With HSE06 + spin-orbit coupling, we obtain for electrons in ZnGeAsP [R3m] a highest power factor normalised by the relaxation time at 300 K of 9.0 ×10¹⁰ W/(m K² s), a highest power factor normalised by the relaxation time at 600 K of 30 ×10¹⁰ W/(m K² s) and a highest power factor normalised by the relaxation time at 900 K of 58 ×10¹⁰ W/(m K² s).